ZrSi2O6 [C222, no. 21] (+2% uniaxial strain parallel to [100]) was studied in PBE, where its strain-induced change in total energy equals 2.020 meV atom⁻¹ and its uniaxial stress (tension positive) equals 1.983 GPa.

Within EAM (force field), NiWMo2 [Cmm2] (+1.6% uniaxial strain along [100]) (remark: doubtful: it relaxed to a cell whose proportions differ from the given one's by over 8%) is found to have a strain-induced change in total energy of 3.457 meV atom⁻¹ and a uniaxial stress (tension positive) of 4.623 GPa.

Within MACE-MPA-0 (machine-learned potential), RuPdNi2Ge4 [Pm] (+2.25% biaxial strain in the (100) plane) is found to have a strain-induced change in total energy of 6.981 meV atom⁻¹ and a ⟨σ∥⟩ (tension positive) of 3.266 GPa.

Within PET-MAD-S 1.6 (machine-learned potential), a 2D form of LuLaTe6 (biaxial strain ε∥ = +1.5%) is found to have a strain-induced change in total energy of 5.644 meV atom⁻¹ and an average in-plane stress σ2D (+ tensile, − compressive) of 2.410 N/m.